r2SCAN+rVV10 run on Bi3Pt3Sr [P6_3/m, No. 176] finished: closest Pt–Bi contact distance = 2.76 angstrom, closest Sr–Pt contact distance = 3.22 angstrom
r2SCAN+rVV10 run on AlAs2CsK2 [Ibam, No. 72] finished: closest Al–As contact distance = 2.54 angstrom, closest K–As contact distance = 3.25 angstrom, dNN(Cs–Cs) = 3.40 angstrom